First-principles data

We ran DFT (LDA) on monoclinic Ca1 Cd1 O3 Zn1 in P21/m and found that its electron effective mass is 0.23 m_0.
When Sc2In2Ga3N7 in R3m (on the lattice of Sc2In2Al3N7) is calculated with revPBE0, the calculated band gap is 2.71 eV.
We ran MACE-MPA-0 (machine-learned potential) on RuAuZnSn in F-43m and found that its heat of formation is 0.07 eV/atom.
We ran DFT-r2SCAN on Cs2Ni4Se3S in Amm2 (remark: without LO-TO splitting) and found that its highest optical phonon frequency at Γ is 295 cm-1.
When rhombohedral Ga1 Lu2 N5 Y2 in R-3m is calculated with DFT-PBEsol, the stiffness matrix element C33 is 353.0 GPa, the stiffness matrix element C44 is 92.74 GPa, the Poisson's ratio from the Hill-averaged bulk and shear moduli is 0.290, the speed of sound (longitudinal, polycrystalline) is 5.889 km/s, the transverse sound velocity v_t of the polycrystalline aggregate is 3.204 km/s and the θ_D from elastic constants is 454.7 K.
We ran DFT-r2SCAN on Na2CuAsS4 in I-42m and found that its hole conductivity effective mass (directional harmonic mean) is 2.190 m_0.
We ran DFT-r2SCAN on CaWO4 in I41/a (+1.5% biaxial strain in the (001) plane, other dimensions held) and found that its softest optical mode frequency at q = 0 (negative if unstable) is 88.87 cm-1, its ⟨ε_∞⟩ is 3.533, its zero-frequency electronic refractive index (directional average) is 1.880 and its double refraction (n_e − n_o) is 0.009. Experiment gives unstrained CaWO4 (I41/a) an electronic permittivity of 3.4 (in the basal plane). Experiment gives unstrained CaWO4 (scheelite, I41/a) a refractive index of 1.9 (at 589 nm) and a size of the birefringence of 0.016 (at 589 nm, natural).
When rhombohedral Cu3 Sc4 in R-3m is calculated with DFT-PBEsol, the B_0 is 79 GPa.
When tetragonal Al2 Ga1 P3 in I-4m2 (+2% biaxial strain in the (001) plane) is calculated with DFT-r2SCAN, the softest optical mode frequency at q = 0 (negative if unstable) is 120.2 cm-1, the direction-averaged lattice contribution to the thermal conductivity at 300 K is 43.26 W m⁻¹ K⁻¹, the κ_ph(300 K) perpendicular to the c axis is 50.04 W m⁻¹ K⁻¹ and the κ_l,avg (300 K, no isotope scattering) is 44.28 W m⁻¹ K⁻¹.
We ran HISS on AgAuCuNbTe4 in P222 and found that its electron effective mass is 0.86 m_0.
We ran DFT-r2SCAN on monoclinic I2 Pb1 S2 Sn2 in C2/m (remark: doubtful) and found that its electron effective mass is 0.41 m_0.
We ran PET-MAD-S 1.6+D3(BJ) (machine-learned potential) on Cd2SeS in P3m1 (2 + 2 superlattice) and found that its direction-averaged lattice contribution to the thermal conductivity at 300 K is 5.060 W m⁻¹ K⁻¹, its κ_ph(300 K) perpendicular to the c axis is 5.438 W m⁻¹ K⁻¹, its κ_L,c(300 K) is 4.305 W m⁻¹ K⁻¹ and its κ_l,avg (300 K, no isotope scattering) is 5.191 W m⁻¹ K⁻¹.
When trigonal Ca2 Cl2 Te1 in P-3m1 (on the lattice of Sr2TeCl2) is calculated with DFT-HSE06, the calculated smallest direct gap is 3.661 eV.
We ran WC on tetragonal Ge1 Hf1 Nb1 Ti1 in P4mm and found that its near-Fermi-level density of states (DOS, window half-width ≈ 0.2 eV) is 0.758 states/eV per atom and its average electron speed at the Fermi level is 3.342 10⁵ m/s.
We ran DFT-PBEsol on PtAu2 in C2/m (remark: without LO-TO splitting) and found that its highest optical phonon frequency at Γ is 168 cm-1.
When orthorhombic Ag1 Ba1 Sc1 Te3 in Cmcm is calculated with DFT-r2SCAN (remark: doubtful), the static relative permittivity is 22.3.